Simulation summary

compound & symmetry & case & functional & remark & result \\
\hline
amorphous InZnO_x (In/Zn = 1/3) & - & O atom (bonded to 1 In and 3 Zn; 3.17 Å from the defect) at an O vacancy holding one H (charge -1; as H on metal; the missing O was bonded to 2 In and 2 Zn; nearest metals Zn at 1.9 Å, In at 1.9 Å, Zn at 2.1 Å, In at 2.4 Å and Zn at 2.7 Å) & r²SCAN & such values missed their lab check; a learned potential made the glass; it may ionize in a larger cell; metals trap two of the electrons, and in HSE06 such forms are almost never as stable as charge +1 & ¹⁷O quadrupolar coupling constant C_Q 1.29 MHz; η$_Q$ 0.65 \\
wurtzite zinc oxide & - & B replacing O & r²SCAN with HSE06 band edges & an unsure finite-size correction & zero-phonon transition energy for electron capture by the q = +5 defect 1.61 eV; Franck-Condon shift d$_{FC}$ for capture of an electron by a center of charge +5 0.71 eV; classical barrier height E$_b$ for radiationless electron capture at defect charge +5 0.29 eV \\
bare monoclinic ZrO2(-111) & - & band of the antisymmetric deformation of CH3 bonded to Si (mixed with the antisymmetric deformation of CH3 bonded to N; 7 modes per cell) at the reacting site after the step SiMe3(NMe2) → SiMe3* + NMe2*, 1.3 nm² cell & rev-vdW-DF2 & such values missed their lab check in r2SCAN+rVV10; the product may have lower forms & intensity-weighted average harmonic wavenumber 1405 cm^-1 \\
GaN (gallium nitride) & P6$_3$mc, hexagonal & cleavage along a (10$\bar{1}$0) plane decorated with H interstitials, wurtzite structure, 6.04 H per nm² or 1 per primitive cell of the plane, neutral cell, cut between atomic planes 1.84 Å apart, with Ga and N outermost on both sides, with H on the relaxed surface after cleaving & r²SCAN & - & Bader charge on H 0.40 e; minimum H-N distance 1.022 angstrom; H height above the topmost host atom 0.79 angstrom; magnetic moment on the H atom 0.00 Bohr magnetons \\
Si$_2$CN$_4$ (silicon carbodiimide nitride) & Aea2, orthorhombic & Pt interstitial & DD-RSH-CAM & a lower state may be missing; spin-orbit coupling matters here, and is left out; less sure for a partly filled d or f shell; a charge may not be stable; this method missed its lab check & (0/−) charge transition level above the VBM 4.94 eV; (0/−) charge transition level below the CBM 2.51 eV; (−/2−) charge transition level above the VBM 5.09 eV; (−/2−) charge transition level below the CBM 2.37 eV \\
bare Ru(0001) & - & band of the up-and-down vibration of H bonded to three Ru (one mode per cell) at the reacting site after the step Pt(MeCp)Me3 → C9H15Pt* + H* (Pt(MeCp)Me3 dissociates at a C-H bond of the ring's methyl), 1.0 nm² cell & r²SCAN+rVV10 & such values missed their lab check in r2SCAN+rVV10; the product may have lower forms & harmonic frequency ω 1106 cm^-1; ω$_{harm}$ (D in place of H) 782 cm^-1 \\
α-cristobalite SiO$_2$(101) surface with 4.9 single silanol groups per nm² & - & Sb atom (in HIOSb; bonded to O and I, and to O of the surface) of the adsorbed product of the step O-SbI2* + H2O → O-SbI(OH)* + HI (earlier: SbI3 binds at O-H and loses I as HI), coverage 0.61 per nm² & r²SCAN on r²SCAN+rVV10 geometries & the product may have lower forms & Bader charge on Sb in the ground state 1.71 e \\
a-In–Ga–Zn–O with cation ratio In:Ga:Zn = 1:1:4 & - & O atom (bonded to 1 Ga and 2 Zn; 2.84 Å from the defect) at an O vacancy holding one H (charge -1; as H on metal; the missing O was bonded to 1 In, 1 Ga and 2 Zn; nearest metals Ga at 1.9 Å, Zn at 2.1 Å, In at 2.4 Å, Zn at 2.6 Å and In at 3.3 Å) & r²SCAN & not checked against measurements; a learned potential made the glass; it may ionize in a larger cell; metals trap two of the electrons, and in HSE06 such forms are almost never as stable as charge +1; without the cell's charged background, about 0.2 eV higher per unit of positive charge; with the core hole its sign may differ & O 1s XPS binding energy shift (initial-state approximation) referenced to the mean of all O sites in the defect-free film 0.00 eV; ΔE$_B$(O 1s, initial state) with respect to the same site in the defect-free cell -0.06 eV \\
Al1 N2 Ti1 & I4$_1$/amd, tetragonal & vacancy-mediated Ga diffusion on the N sublattice, an ordered alloy & r²SCAN & - & gallium Bader net charge in the minimum-energy state -2.07 e; local magnetic moment on Ga in the most stable configuration 0 Bohr magnetons; relaxation volume Ω$_{rel}$ of the lowest-energy state 15.1 Å3; closest Ga-Al contact in the lowest-energy structure 2.19 angstrom; closest Ga-Ti contact in the lowest-energy structure 2.29 angstrom \\
GaSb (space group F-43m) doped with C to 1.1×10²¹ cm⁻³ (6.25% substitution of Sb) & - & periodic array of neutral dopants, at the undoped r2SCAN+rVV10 lattice, site symmetry -43m & r²SCAN & not checked against measurements & interatomic distance from C averaged over its first nearest neighbors (1NN) 2.078 angstrom; off-centre displacement of carbon 0.00 angstrom; average nearest-neighbor distance of the replaced atom in the undoped crystal 2.643 angstrom \\
CaO (calcium oxide) & Fm$\bar{3}$m, cubic & (211) slab, 15.6 Å slab, with a stepped cut in a cell of 6.78 × 8.30 Å, for the O atom 0.05 Å below the outermost atom & r²SCAN & - & QTAIM atomic charge -1.50 e; minimum O-Ca distance 2.13 angstrom \\
ZrSSe over HfSe$_2$ (S, Zr and Se planes from the bottom up) under AbC AcB-to-AbC BaC sliding & - & sites lettered from the bottom, anions in capitals, strained to a common lattice & DFT-LDA & not checked against measurements & lattice constant a 3.666 angstrom \\
GeSe$_2$ (amorphous) & - & one CO2 molecule, at one cell's bottleneck, centred 2.42 Å from the nearest atom of the undisturbed glass, closest contact O to Se 2.83 Å & transition-state theory on r²SCAN+rVV10 & not checked against measurements; a learned potential made the glass; may hold only below about 10^5 Pa; uncertain by an order of magnitude or more; a real film may be far more permeable & decadic logarithm of the gas permeability coefficient in mol·m⁻¹·s⁻¹·Pa⁻¹ for that cell at infinite dilution and 25 °C -28.1 \\
amorphous GaZnO_x (Ga/Zn = 2/1) & - & O atom (bonded to 3 Ga; 2.87 Å from the defect) at an O vacancy (charge 0; the missing O was bonded to 2 Ga and 1 Zn; nearest metals Ga at 1.2 Å, Ga at 1.5 Å, Zn at 2.7 Å, Ga at 3.5 Å and Zn at 3.6 Å) & LAK on r²SCAN geometries & such values missed their lab check; a learned potential made the glass; includes a lasting rearrangement of the glass & ¹⁷O quadrupolar coupling constant C_Q 5.53 MHz \\
Al migration in bulk Ir & - & - & r²SCAN & this method missed its lab check & ΔE$_{sub}$ of Al relative to the most stable Al state there 0.00 eV; relative energy of the substitutional Al–vacancy pair on Ir sites, referenced to the most stable Al state there 1.61 eV \\
atomic H adsorbed on Mo(110) precovered with 1.1 PhMe per nm² & - & 1.75 nm² cell & rev-vdW-DF2 & - & Bader charge on the adsorbate (net) -0.47 e; work-function difference between the surface with and without the adsorbate 0.00 eV; highest-frequency harmonic mode of the adsorbate 1131 cm^-1 \\